r²SCAN run on CaIr2In7 (I4/mmm, tetragonal), (100) facet, 6.8 Å thick finished: surface formation energy = 0.90 J/m^2
HSE06 run on La3Pd2NiSn3 (P-62m), (10-10) surface, 6.6 Å film (remark: doubtful: it includes the strain energy of another functional's geometry) finished: surface formation energy = 1.12 J/m^2
SCAN+rVV10 run on Bi3InTe6 (Cmc2_1, orthorhombic), (110) facet, 9.6 Å thick (remark: doubtful: it includes the strain energy of another functional's geometry) finished: surface formation energy = 0.10 J/m^2
r²SCAN run on Au2In3 (P6_3/mmc, hexagonal), (0001) facet, 6.6 Å thick finished: surface formation energy = 0.61 J/m^2
rev-vdW-DF2 run on AlBiS2 (R-3m, rhombohedral), (11-20) facet, 7.0 Å thick (remark: doubtful: it includes the strain energy of another functional's geometry) finished: surface formation energy = 0.50 J/m^2
PBEsol run on CrIr (P-6m2, hexagonal), (11-20) facet, 9.3 Å thick finished: surface formation energy = 3.43 J/m^2
rMS-RPBEl run on Ga2Al2AsSb3 (Cm, monoclinic), (010) facet, 8.5 Å thick (remark: doubtful: it includes the strain energy of another functional's geometry) finished: surface formation energy = 0.49 J/m^2
PBEsol run on YPtPdIn (F-43m, cubic), (110) facet, 4.7 Å thick finished: surface formation energy = 1.08 J/m^2
HSE12s run on Y2RhZn6 (P-3m1), (11-20) surface, 11.1 Å film (remark: doubtful: it includes the strain energy of another functional's geometry) finished: surface formation energy = 1.18 J/m^2
PBEsol run on AuHf (P4/nmm), (001) surface, 12.5 Å film finished: surface formation energy = 2.53 J/m^2
r²SCAN run on Zr3CoAl3Sn2 (P-62m, hexagonal), (10-10) facet, 6.0 Å thick finished: surface formation energy = 1.11 J/m^2
r2SCAN+SOC run on TiNb2 (I4/mmm, tetragonal), (100) facet, 11.4 Å thick finished: surface formation energy = 2.08 J/m^2
PBEsol run on Ti3TaNb (C2/m, monoclinic), (110) facet, 6.4 Å thick finished: surface formation energy = 2.29 J/m^2
rMS-RPBEl run on La3GeS2 (Immm, orthorhombic), (001) facet, 18.8 Å thick (remark: doubtful: it includes the strain energy of another functional's geometry) finished: surface formation energy = 0.70 J/m^2
WC run on YPd2Au8 (C2/m, monoclinic), (100) facet, 21.6 Å thick (remark: doubtful: it includes the strain energy of another functional's geometry) finished: surface formation energy = 1.54 J/m^2
r²SCAN run on ScZr3Cu4 (P4/mmm, tetragonal), (110) facet, 11.3 Å thick finished: surface formation energy = 1.61 J/m^2
r²SCAN run on SrCaZnAs2 (Cmc2_1, orthorhombic), (110) facet, 8.2 Å thick finished: surface formation energy = 0.98 J/m^2
r²SCAN run on Zr2TiVN4 (R3m, rhombohedral), (11-20) facet, 6.2 Å thick finished: surface formation energy = 2.53 J/m^2
SOGGA run on InGa3PAs3 (R3m, rhombohedral), (11-20) facet, 6.1 Å thick (remark: doubtful: it includes the strain energy of another functional's geometry) finished: surface formation energy = 0.70 J/m^2
vdW-DF-C09 run on LaPt2Ga (P6_3/mmc, hexagonal), (10-10) facet, 15.2 Å thick (remark: doubtful: it includes the strain energy of another functional's geometry) finished: surface formation energy = 2.02 J/m^2
r2SCAN+D3(BJ) run on Rh2AgSn4 (R-3m, rhombohedral), (10-11) facet, 10.9 Å thick finished: surface formation energy = 1.15 J/m^2
AM05 run on Ni2In3 (P-3m1), (11-20) surface, 8.7 Å film (remark: doubtful: it includes the strain energy of another functional's geometry) finished: surface formation energy = 1.22 J/m^2
PBEsol run on Na4BaAs2 (R-3m, rhombohedral), (10-11) facet, 12.8 Å thick finished: surface formation energy = 0.41 J/m^2
EAM (force field) run on L12 Fe3Ni, (111) facet, 6.0 Å thick finished: surface formation energy = 1.40 J/m^2